Calculated properties

crystal, space group, case, theory, remark, result
N dangling bond (backed by two Si) near the interface of Si4O5N2 on Si(001), -, "3.7 Å into the amorphous Si4O5N2 from interface 2, total charge 0, reaction: N• + H2 → N-H + H", HSE06, one path at one site in one model; not checked against measurements, "final-state energy on the reaction path, measured from the unreacted neutral dangling bond and isolated H2 -0.52 eV; E(separated products) − E(separated reactants) -0.62 eV"
wurtzite ZnO, P6_3mc, "N–vacancy complex (N_O–V_O), charge +2, spin 1/2, about Cs symmetry, nucleus: N with 4 Zn at 1.88 to 2.07 Å, part of the defect and with the most spin", HSE06, -, ¹⁴N HFC principal value A_ii (lowest in magnitude) -11.0 MHz; intermediate-magnitude principal value of the ¹⁴N hyperfine tensor -11.9 MHz; largest-magnitude principal component of the nitrogen-14 hyperfine interaction 84.2 MHz; core spin-polarisation contribution to the ¹⁴N Fermi contact term -33.2 MHz
an isolated pair of neutral Mg and Sc atoms, -, "lowest electronic state found, relative to the separate atoms", scalar-relativistic CCSD(T), not checked against measurements, interaction energy at a separation of 0.15 Å 9026.0 eV; interaction energy at a separation of 0.2 Å 5182.6 eV; interaction energy at a separation of 0.25 Å 3250.0 eV; interaction energy at a separation of 0.3 Å 2200.8 eV; interaction energy at a separation of 0.35 Å 1580.7 eV; interaction energy at a separation of 0.4 Å 1134.7 eV
"amorphous Si36N22C28H54 (SiCN:H, [H] = 39 at.%)", -, "reaction Si-N + NH3 → Si-NH2 + H-N of one molecule with one Si-N bond, lowest located in a site search for this bond type", r2SCAN+rVV10, "barely checked against measurements; the glass is a bond-switching model; probably about 0.2 eV too low, to judge by coupled cluster on molecules", energy of the transition state with respect to the separated reactants (free molecule and glass) 0.71 eV
PH3 on an aminated monoclinic HfO2(001) slab with 3.8 bridging NH2 and 3.8 bridging OH per nm², -, "molecular adsorbate, areal density 0.95 nm⁻²", r2SCAN+rVV10, "the surface is metastable, as it has a lower form", shortest adsorbate–surface P–Hf distance 2.98 Å; largest P-H bond length change upon adsorption -0.006 Å
clean α-Al2O3(0001), -, "F atom (bonded to C; one of 2 alike) of intact adsorbed CF3COOH, surface concentration Γ = 0.73 nm⁻²", r2SCAN+rVV10, "at best metastable, as a reacted form is lower; a bond of the surface opens", d(F–C) 1.31 Å; z − z(top heavy atom of the adsorbate-free surface) 3.7 Å
a shorted capacitor of wurtzite Al0.67Sc0.33N (0001) between W(110) electrodes, -, "8 cation planes thick, ordered alloy with zigzag chains of the rarer cation, bcc W strained to fit the film, abrupt single-domain model", RPBE on r2SCAN+rVV10 geometries, the same calculation in r2SCAN+rVV10 missed its lab check; includes any change in the interface's bonding, electron barrier change ΔΦ_n upon polarization switching (away from the electrode minus toward it) -0.49 eV
gas-phase DEA channel ReO2(OH) + e⁻ → ReO2 + OH⁻, -, -, B2GP-PLYP-D3(BJ)//ωB97X-D3(BJ), not checked against measurements, thermodynamic threshold energy at 0 K 3.61 eV
CCHCHCHCC* → CCCHCHCC* + H* on Al/Ni-terminated NiAl(110), -, -, optB88-vdW//rev-vdW-DF2, not checked against measurements, reaction energy at infinite separation of the adsorbed species 0.25 eV
WSi2, I4/mmm, Mg migration by the interstitial mechanism, optB86b-vdW on r2SCAN geometries, not checked against measurements; may not be converged with the cell's size, highest saddle-point energy along the Mg diffusion path relative to bulk Mg 8.80 eV
antiparallel bilayer SnS2 halfway between the AbC AcB and AbC BaC stackings, -, "at 2 GPa vertical pressure, sites listed from the bottom up, capitals for anions", HSE06-D3(BJ) on r2SCAN+rVV10 geometries, "not checked against measurements; sensitive to the layer spacing, which this method didn't relax", energy (enthalpy) with respect to AbC AcB stacking 42.92 meV per unit cell
amorphous In-Zn oxide (In:Zn = 1:1), -, "Zn atom (bonded to 4 O; to 5 O without the defect; 2.03 Å from the defect) at interstitial H (charge -1; as a hydroxyl; nearest metals Zn at 2.0 Å, In at 2.4 Å, In at 2.7 Å, In at 2.7 Å and In at 3.0 Å)", HSE06 on r2SCAN geometries, "such values missed their lab check; a learned potential made the glass; metals trap two of the electrons, and in HSE06 such forms are almost never as stable as charge +1", ⁶⁷Zn quadrupole coupling C_Q (eQV_zz/h) 26.3 MHz
"(010) face of orthorhombic NiSi (Pnma, b shortest), initially bare, with fluorine adsorbed at an areal density of 10.6 atoms nm⁻²", -, "reaction 1/2 F2(g) → F(surface), cell area 1.13 nm²", rev-vdW-DF2//r2SCAN+rVV10, "not checked against measurements; a rebuilt layer, which a real surface needn't reach; the starting surface has a lower form", mean energy of reaction for building up this coverage from zero -3.98 eV; average reaction energy from 7.1 per nm² to this coverage -3.61 eV
clean Mo(110), -, "reacted Mo(NtBu)2(NMe2)2 (split into C10H24MoN3 (on Mo) and C2H6N (on Mo)), surface concentration Γ = 0.65 nm⁻²", r2SCAN on r2SCAN+rVV10 geometries, other products may be lower, work function Φ of the adsorbate/substrate system 3.06 eV
a-In–Ga–Zn–O with cation ratio In:Ga:Zn = 5:1:6, -, "Zn atom (neighbours O at 1.94, 1.99 and 2.14 Å; H at 1.58 Å; nearest metal Zn at 2.77 Å; 1.58 Å from the defect) at an O vacancy holding one H (charge -1; as H on metal; the missing O was bonded to 2 In and 2 Zn; nearest metals Zn at 1.8 Å, In at 2.0 Å, Zn at 2.3 Å, In at 2.7 Å and In at 3.7 Å)", LAK on r2SCAN geometries, "such values missed their lab check; a learned potential made the glass; it may ionize in a larger cell; metals trap two of the electrons, and in HSE06 such forms are almost never as stable as charge +1", ⁶⁷Zn quadrupole coupling C_Q (eQV_zz/h) 24.5 MHz; electric-field-gradient (EFG) asymmetry η 0.65
"Br–Pd pair (neutral atoms, isolated)", -, lowest-lying electronic state obtained, scalar-relativistic r2SCAN, -, highest occupied molecular orbital (HOMO) energy at r = 2.2 Å -5.87 eV
"Ca–Tl pair (neutral atoms, isolated)", -, "lowest-energy electronic solution found, classical scattering integral over the repulsive part of the pair potential, energy as E_CM", scalar-relativistic MP2, not checked against measurements, diffusion cross section at 100 eV 4.89 Å²; diffusion cross section at 300 eV 2.95 Å²; diffusion cross section at 1000 eV 1.59 Å²; diffusion cross section at 3000 eV 0.832 Å²
fcc Ir Σ5 (210)[001] symmetric tilt grain boundary with F segregant, -, "solute in place of Ir, solute density per area 1.21 nm⁻²", PBEsol + Landauer transport, the same calculation in r2SCAN missed its lab check on pure metals' clean boundaries; may not be converged, increase in resistance-area product over the clean boundary 0.145 fΩ m²; RA product 0.595 fΩ m²; mean electron reflection probability 55.1 %; Landauer conductance divided by cross-sectional area 0.9265 ×10¹⁵ S/m²
α-PbO2-structured TiO2 with 2 Al replacing Ti and 1 vacant O site for every 16 formula units, -, a single unstressed quasi-random cell, GGA-PBEsol, the same calculation in r2SCAN+rVV10 missed its lab check; these methods wrongly put other TiO2 phases below rutile; the α-PbO2-type cell's phonons weren't tested, ΔE_tot w.r.t. the rutile-type phase 25.6 meV per formula unit
amorphous In-Ga-Zn oxide (In:Ga:Zn = 10:1:1), -, "O atom (bonded to 3 In and 1 Zn; 3.86 Å from the defect) at interstitial H (charge +1; as a hydroxyl; nearest metals In at 2.6 Å, In at 2.7 Å, In at 2.7 Å, Ga at 2.9 Å and In at 3.0 Å)", r²SCAN, "not checked against measurements; a learned potential made the glass; without the cell's charged background, about 0.2 eV higher per unit of positive charge; with the core hole its sign may differ", "initial-state O 1s core-level binding energy shift relative to the O average in the defect-free film -0.25 eV; O 1s binding energy shift in the initial-state approximation, relative to the same atom without the defect -0.03 eV"
NbSi2, P6_222, "Nb randomly substituted for Si, defect-to-lattice-site ratio 5.8:100, corresponding to 9% of the silicon positions", GGA-PBEsol, -, density of states at the Fermi level 0.41 states/(eV atom)
"oxygen-deficient wurtzite Zn0.67Mg0.33O (2.08% of O sites vacant, no charge compensation)", -, "zero pressure, one Zn32Mg16O47 SQS", r²SCAN, not checked against measurements, square of the thickness-mode electromechanical coupling factor k_t 10.9 %
anatase-phase TiO2 in which tin replaces 3 of the titanium atoms in 8 formula units, -, "SQS, no configurational averaging, zero-stress cell, space group: P2, axes: ideal anatase, a ≤ b, single domain, strain-clamped, 0 K", LDA, the same calculation in r2SCAN+rVV10 missed its lab check, minimum principal static relative permittivity 16.8; middle principal value of the diagonalised static permittivity tensor 32.8; maximum principal static relative permittivity 39.1
amorphous In-Ga-Zn oxide (In:Ga:Zn = 5:1:3), -, "In atom (neighbours O at 2.06, 2.09, 2.13, 2.19 and 2.34 Å; nearest metal Zn at 3.13 Å; 4.54 Å from the defect) at an O vacancy (charge +1; the missing O was bonded to 2 In and 2 Zn; nearest metals Zn at 2.0 Å, Zn at 2.0 Å, In at 2.5 Å, In at 2.7 Å and Zn at 2.8 Å)", HSE06 on r2SCAN geometries, a learned potential made the glass; it may ionize in a larger cell; this form is never the stable one in HSE06, integrated s spin density within the atom's PAW sphere 0.004 electrons; p-projected spin density integrated over the atomic PAW sphere 0.001 electrons; local d spin magnetization in the PAW sphere 0.001 electrons